1. HfSnSi$_2$O$_8$ [Immm]: PBEsol mean electron mass 0.34 electron masses
2. NiAs-type CrSb, opposite spins on successive (0001) layers: SCAN density of states within about 0.4 eV of the Fermi level 0.315 states/eV per atom, largest spin moment on one atom 3.147 μB [measured: CrSb (hexagonal, P63/mmc): ordered moment 2.7 μB (for Cr, neutron diffraction)]
3. AgCu2Bi [F-43m]: PBE volume 18 Å³ per atom
4. LaFe$_9$P$_5$ [P6$_3$/mmc]: PBE net moment 0.0 μB per atom
5. MgZnO$_2$ [R3m]: PBEsol lattice constant a 3.231 Å, lattice constant c 31.52 Å, density 4.253 g/cm³, mean distance to the nearest neighbour 1.972 Å
6. NdFeNi$_4$ [P$\bar{6}$m2]: PBEsol lattice constant a 4.886 Å, lattice constant c 3.896 Å, density 8.966 g/cm³, mean distance to the nearest neighbour 2.474 Å, shortest distance from Ni to its first shell of neighbours 2.404 Å, longest distance from Ni to its first shell of neighbours 2.445 Å
7. Sc$_4$AlN$_5$ [C2/m], (010) in-plane biaxial strain of +1%: PET-OMat-S (machine-learned potential) volume 11 Å³ per atom
8. zinc-blende CdS [F-43m]: SevenNet-0 (machine-learned potential) (remark: doubtful: it includes the strain energy of another functional's geometry) energy relative to the wurtzite structure 1.08 meV/atom